formula & system & functional & remark & result \\
\hline
Mo(acac)3* → Mo(acac)2* + acac* on CO-modified Mo(110) (CO coverage 8.0 nm⁻²) & 1.75 nm² cell, acac: acetylacetonate & harmonic transition-state theory on r2SCAN+rVV10//rev-vdW-DF2 & the same calculation in rev-vdW-DF2 missed its lab check on clean surfaces' barriers; a lower path may have been missed; may be too fast, as any rise to the separated fragments isn't counted & log10 of the forward rate constant in s⁻¹ (200 °C) 8.8; log10 of the forward rate constant in s⁻¹ (300 °C) 9.7; log10 of the forward rate constant in s⁻¹ (400 °C) 10.4 \\
CH$_{2}$C(O)CHCC* + O* → CHC(O)CHCC* + OH* step on the (100) surface of Rh & - & harmonic transition-state theory on RPBE//rev-vdW-DF2 & the barrier may be too low, as DFT didn't follow the whole path & log10 of the forward rate constant in s⁻¹ (200 °C, per site at unit coverages) -3.5; log10 of the forward rate constant in s⁻¹ (300 °C, per site at unit coverages) -0.8; log10 of the forward rate constant in s⁻¹ (400 °C, per site at unit coverages) 1.1; log10 of the backward rate constant in s⁻¹ (300 °C, per site at unit coverages) 1.9 \\
the reaction AlH(CH3)2* → Al(CH3)2* + H* on Al-terminated RuAl(100) precovered with 14.9 Al per nm² & 1.07 nm² cell & harmonic transition-state theory on r2SCAN+rVV10//rev-vdW-DF2 & the same calculation in rev-vdW-DF2 missed its lab check on clean surfaces' barriers; the barrier may be too high, as the path starts above the reactants' lowest state; the layer is metastable & log10 of the forward rate constant in s⁻¹ (200 °C) 9.2; log10 of the forward rate constant in s⁻¹ (300 °C) 9.8; log10 of the forward rate constant in s⁻¹ (400 °C) 10.2; log10 of the backward rate constant in s⁻¹ (300 °C, per site at unit coverages) 10.7; log10 of the reaction probability per collision from the gas (300 °C) 0.0 \\
the reaction MoF6* + SiH3* → MoF5* + SiH3F* on Mo/Si-terminated tetragonal MoSi2(110) & - & harmonic transition-state theory on RPBE//rev-vdW-DF2 & only an estimate, as no saddle converged & log10 of the forward rate constant in s⁻¹ (200 °C, per site at unit coverages) 5.9; log10 of the forward rate constant in s⁻¹ (300 °C, per site at unit coverages) 7.1; log10 of the forward rate constant in s⁻¹ (400 °C, per site at unit coverages) 7.9; log10 of the backward rate constant in s⁻¹ (300 °C, per site at unit coverages) -6.7 \\
reaction Al(N(CH3)2)Cl* → Al(N(CH3)2)* + Cl* on Al/Cu-terminated η2-CuAl(001) (axes b < c < a) & - & harmonic transition-state theory on rev-vdW-DF2 & this method missed its lab check on barriers & log10 of the forward rate constant in s⁻¹ (200 °C) 5.6; log10 of the forward rate constant in s⁻¹ (300 °C) 6.8; log10 of the forward rate constant in s⁻¹ (400 °C) 7.6; log10 of the backward rate constant in s⁻¹ (300 °C, per site at unit coverages) 8.5 \\
the reaction SiF3N(CH3)2* → SiF2N(CH3)2* + F* on Ni/Si-terminated NiSi(010) (axes b < a < c) & - & harmonic transition-state theory on rev-vdW-DF2 & this method missed its lab check on barriers & log10 of the forward rate constant in s⁻¹ (200 °C) 8.2; log10 of the forward rate constant in s⁻¹ (300 °C) 8.8; log10 of the forward rate constant in s⁻¹ (400 °C) 9.3; log10 of the backward rate constant in s⁻¹ (300 °C, per site at unit coverages) -0.6; log10 of the reaction probability per collision from the gas (300 °C) -4.4 \\
the reaction SiF3N(CH3)2* → N(CH3)2* + SiF3* on Si-terminated ZrSi2(021) (axes c < a < b) & - & harmonic transition-state theory on optB88-vdW//rev-vdW-DF2 & the same calculation in rev-vdW-DF2 missed its lab check on barriers; DFT didn't follow the whole path & log10 of the forward rate constant in s⁻¹ (200 °C) 5.0; log10 of the forward rate constant in s⁻¹ (300 °C) 6.0; log10 of the forward rate constant in s⁻¹ (400 °C) 6.7; log10 of the backward rate constant in s⁻¹ (300 °C, per site at unit coverages) -2.4; log10 of the reaction probability per collision from the gas (300 °C) -5.7 \\
reaction Cu(Cp)* → Cu(cyclo[CCHCHCHCH])* + H* on Al/Cu-terminated θ-CuAl2(101) & - & harmonic transition-state theory on optB88-vdW//rev-vdW-DF2 & the same calculation in rev-vdW-DF2 missed its lab check on barriers & log10 of the forward rate constant in s⁻¹ (200 °C) -1.3; log10 of the forward rate constant in s⁻¹ (300 °C) 1.2; log10 of the forward rate constant in s⁻¹ (400 °C) 3.0; log10 of the backward rate constant in s⁻¹ (300 °C, per site at unit coverages) 4.9 \\
reaction Ta((CH3)3CN)(N(CH3)2)3* → Ta(N(CH3)2)3* + (CH3)3CN* on N-terminated ε-TaN(10-11) & - & harmonic transition-state theory on r2SCAN+rVV10//rev-vdW-DF2 & the same calculation in rev-vdW-DF2 missed its lab check on barriers; a much lower path may exist & log10 of the forward rate constant in s⁻¹ (200 °C) 0.0; log10 of the forward rate constant in s⁻¹ (300 °C) 2.3; log10 of the forward rate constant in s⁻¹ (400 °C) 3.9; log10 of the backward rate constant in s⁻¹ (300 °C, per site at unit coverages) -12.5; log10 of the reaction probability per collision from the gas (300 °C) 0.0 \\
Cl-transfer step from adsorbed NiCl$_{2}$ to the Ni(111) surface, NiCl$_{2}$* → NiCl* + Cl* & - & harmonic transition-state theory on rev-vdW-DF2 & this method missed its lab check on barriers & log10 of the forward rate constant in s⁻¹ (200 °C) 9.3; log10 of the forward rate constant in s⁻¹ (300 °C) 9.8; log10 of the forward rate constant in s⁻¹ (400 °C) 10.3; log10 of the backward rate constant in s⁻¹ (300 °C, per site at unit coverages) 11.3; log10 of the reaction probability per collision from the gas (300 °C) 0.0 \\
reaction Ti(CH3)2Cp2* → Ti(CH2)(CH3)Cp2* + H* on Si-terminated C54-TiSi2(111) precovered with 2.8 (Cp) per nm² & lateral cell area: 1.82 nm² & harmonic transition-state theory on r2SCAN+rVV10//rev-vdW-DF2 & the same calculation in rev-vdW-DF2 missed its lab check on clean surfaces' barriers; the layer rearranges into a higher form than its reference, and a lower one may exist; may be too fast, as any rise to the separated fragments isn't counted & log10 of the forward rate constant in s⁻¹ (200 °C) 0.6; log10 of the forward rate constant in s⁻¹ (300 °C) 2.5; log10 of the forward rate constant in s⁻¹ (400 °C) 3.8 \\
the reaction Al(C2H5)I* → AlI* + C2H5* on Al-terminated D023-ZrAl3(110) & - & harmonic transition-state theory on optB88-vdW//rev-vdW-DF2 & the same calculation in rev-vdW-DF2 missed its lab check on barriers & log10 of the forward rate constant in s⁻¹ (200 °C) 7.5; log10 of the forward rate constant in s⁻¹ (300 °C) 8.3; log10 of the forward rate constant in s⁻¹ (400 °C) 8.9; log10 of the backward rate constant in s⁻¹ (300 °C, per site at unit coverages) 11.6 \\
reaction Si3H8* + Cl* → SiH3SiH2SiH2* + HCl* on Si-terminated MnP-type RhSi(011) (axes b < a < c) precovered with 7.6 Cl per nm² & lateral cell area: 1.58 nm² & harmonic transition-state theory on optB88-vdW//rev-vdW-DF2 & the same calculation in rev-vdW-DF2 missed its lab check on clean surfaces' barriers; an adsorbed state may be short-lived; the layer rearranges into a higher form than its reference, and a lower one may exist; may be too fast, as any rise to the separated fragments isn't counted & log10 of the forward rate constant in s⁻¹ (200 °C, per site at unit coverages) -1.6; log10 of the forward rate constant in s⁻¹ (300 °C, per site at unit coverages) 0.5; log10 of the forward rate constant in s⁻¹ (400 °C, per site at unit coverages) 2.0 \\
the reaction HCHO* → HCO* + H* on Ru(0001) precovered with 1.9 chd per nm² & 1.59 nm² cell, chd: 1,3-cyclohexadiene & harmonic transition-state theory on RPBE//rev-vdW-DF2 & - & log10 of the forward rate constant in s⁻¹ (200 °C) 13.0; log10 of the forward rate constant in s⁻¹ (300 °C) 13.1; log10 of the forward rate constant in s⁻¹ (400 °C) 13.1 \\
Ir(cyclo[C(CH$_{2}$)CHCHCHCH])(chd)* → Ir(chd)* + cyclo[C(CH$_{2}$)CHCHCHCH]* on Ir(100) & chd: 1,3-cyclohexadiene & harmonic transition-state theory on rev-vdW-DF2 & this method missed its lab check on barriers; an adsorbate's ring lies on the surface, and has nearly left its metal; the barrier may be far too high, as the path may not begin at the reactant's lowest pose & log10 of the forward rate constant in s⁻¹ (200 °C) -0.9; log10 of the forward rate constant in s⁻¹ (300 °C) 1.4; log10 of the forward rate constant in s⁻¹ (400 °C) 3.0 \\
reaction SiHC(CH3)(NCH3)2* → Me-amd* + SiH* on Co(0001) & Me-amd: N,N'-dimethylacetamidinate & harmonic transition-state theory on RPBE//rev-vdW-DF2 & the saddle has no imaginary mode on a rigid slab & log10 of the forward rate constant in s⁻¹ (200 °C) 11.4; log10 of the forward rate constant in s⁻¹ (300 °C) 11.6; log10 of the forward rate constant in s⁻¹ (400 °C) 11.8; log10 of the backward rate constant in s⁻¹ (300 °C, per site at unit coverages) -6.2 \\
SiFI$_{2}$* → SiFI* + I* on Co/Si-terminated CoSi$_{2}$(110) & - & harmonic transition-state theory on optB88-vdW//rev-vdW-DF2 & the same calculation in rev-vdW-DF2 missed its lab check on barriers & log10 of the forward rate constant in s⁻¹ (200 °C) 11.3; log10 of the forward rate constant in s⁻¹ (300 °C) 11.5; log10 of the forward rate constant in s⁻¹ (400 °C) 11.7; log10 of the backward rate constant in s⁻¹ (300 °C, per site at unit coverages) 10.2 \\
*SiH$_{3}$CH$_{3}$ decomposition to *CH$_{3}$ + *SiH$_{3}$ over the Si-terminated (110) facet of Mo$_{3}$Si already covered by 7.4 Br adatoms per nm² & lateral cell area: 1.35 nm² & harmonic transition-state theory on optB88-vdW//rev-vdW-DF2 & the same calculation in rev-vdW-DF2 missed its lab check on clean surfaces' barriers & log10 of the forward rate constant in s⁻¹ (200 °C) -6.6; log10 of the forward rate constant in s⁻¹ (300 °C) -3.8; log10 of the forward rate constant in s⁻¹ (400 °C) -1.9; log10 of the reaction probability per collision from the gas (300 °C, if the layer doesn't block it) -16.0 \\
reaction Ni(Me-amd)2* → Ni(Me-amd)* + Me-amd* on Al/Ni-terminated NiAl(110) precovered with 11.0 H per nm² & 1.64 nm² cell, Me-amd: N,N'-dimethylacetamidinate & harmonic transition-state theory on optB88-vdW//rev-vdW-DF2 & the same calculation in rev-vdW-DF2 missed its lab check on clean surfaces' barriers; the barrier may be far too high, as the path may not begin at the reactant's lowest pose; may be too fast, as any rise to the separated fragments isn't counted & log10 of the forward rate constant in s⁻¹ (200 °C) 0.1; log10 of the forward rate constant in s⁻¹ (300 °C) 2.5; log10 of the forward rate constant in s⁻¹ (400 °C) 4.2; log10 of the reaction probability per collision from the gas (300 °C, if the layer doesn't block it) 0.0 \\
reaction Hf(MeCp)2* + H* → Hf(MeCp)* + MeCpH* on Si-terminated HfSi(210) (axes b < c < a) & MeCpH: 1-methylcyclopentadiene & harmonic transition-state theory on rev-vdW-DF2 & this method missed its lab check on barriers; a lower minimum lies just before the saddle; only an estimate, as no saddle converged & log10 of the forward rate constant in s⁻¹ (200 °C, per site at unit coverages) 6.6; log10 of the forward rate constant in s⁻¹ (300 °C, per site at unit coverages) 7.7; log10 of the forward rate constant in s⁻¹ (400 °C, per site at unit coverages) 8.5 \\
the reaction cyclo[CCHCH2CH2CHCHCH2CH]* → cyclo[CCH2CH2CHCCHCH2CH]* + H* on Pt(111) & - & harmonic transition-state theory on rev-vdW-DF2 & this method missed its lab check on barriers & log10 of the forward rate constant in s⁻¹ (200 °C) 9.1; log10 of the forward rate constant in s⁻¹ (300 °C) 9.7; log10 of the forward rate constant in s⁻¹ (400 °C) 10.2; log10 of the backward rate constant in s⁻¹ (300 °C, per site at unit coverages) 5.9 \\
reaction HfCp(NH)Cl* → HfCpNCl* + H* on Hf/N-terminated HfN(100) & - & harmonic transition-state theory on rev-vdW-DF2 & this method missed its lab check on barriers; the barrier may be too low, as DFT didn't follow the whole path & log10 of the forward rate constant in s⁻¹ (200 °C) -2.3; log10 of the forward rate constant in s⁻¹ (300 °C) 0.4; log10 of the forward rate constant in s⁻¹ (400 °C) 2.2; log10 of the backward rate constant in s⁻¹ (300 °C, per site at unit coverages) 3.4 \\
cleavage of SiH$_{2}$I$_{2}$* into SiH$_{2}$I* and I* on the (100) face of Co/Si-terminated CoSi predosed with 0.6 iPr-dad per square nanometre & 1.56 nm² cell, iPr-dad: 1,4-diisopropyl-1,4-diazabutadiene & harmonic transition-state theory on r2SCAN+rVV10//rev-vdW-DF2 & the same calculation in rev-vdW-DF2 missed its lab check on clean surfaces' barriers; an adsorbed state may be short-lived; it may split as it lands; the slab's lower magnetic state isn't used & log10 of the forward rate constant in s⁻¹ (200 °C) 11.8; log10 of the forward rate constant in s⁻¹ (300 °C) 12.0; log10 of the forward rate constant in s⁻¹ (400 °C) 12.2 \\